Calculated properties

| crystal | case | theory | remark | E$_{bind}$ to an adjacent Mo vacancy (> 0 for attraction) [eV] |
|---|---|---|---|---|
| Zn_Mo in a-Mo$_2$C | avg. over sites | PBEsol on r2SCAN geometries | not checked against measurements; a learned potential made the glass; sites were chosen for an easy hop of the host's atom | 0.27 |